Computed values

zinc-blende ZnSe (space group F-43m, No. 216), nitrogen at the selenium position (N_Se), charge -1, no free-carrier scattering, 1e20 defects/cm³ by r2SCAN + T-matrix and Boltzmann transport (remark: this method missed its lab check on dopants that give free carriers; the defect's scattering is probably a little low) => decrease in the lattice contribution to the thermal conductivity at 300 K 20 %, defect-induced thermal resistivity at 300 K 13 m K/kW